chlorinated α-Al2O3(0001) slab with a terminal Cl density of 5.1 nm⁻² and a bridging OH density of 5.1 nm⁻², surface O atom (bonded to 3 Al, and to Al of the adsorbate; 2.6 Å below the adsorbate-free surface's top heavy atom; one of 2 alike) beside the adsorbed product of the step O-H* + AlMe2(OiPr) → O-AlMe(OiPr)* + CH4, adsorbate coverage of 0.73 per nm² by r²SCAN+rVV10 (remark: the product may have lower forms) -> shortest O–Al bond length 1.85 Å, largest bond length d(O–Al) 2.08 Å, r(O_surf–Al_ads) 1.89 Å